Calculated properties

In2Ga2TeSe3 in Fmm2 was studied in PET-OMAD-S (machine-learned potential) (remark: doubtful: the cell and its end members may not have kept one structure), where its ΔH_mix relative to InGaSe2 (I4/mcm) and InGaTe2 (I4/mcm) equals 9.412 meV per atom.
Within DFT (r2SCAN), InGaTeSe in Ima2 (remark: doubtful: the cell and its end members may not have kept one structure) is found to have a ΔH_mix relative to InGaSe2 (I4/mcm) and InGaTe2 (I4/mcm) of 10.54 meV per atom.
Within PET-OMAD-S (machine-learned potential), Ga2In2SeTe3 in Fmm2, orthorhombic (remark: doubtful: the cell and its end members may not have kept one structure) is found to have a ΔH_mix relative to InGaSe2 (I4/mcm) and InGaTe2 (I4/mcm) of 7.590 meV per atom.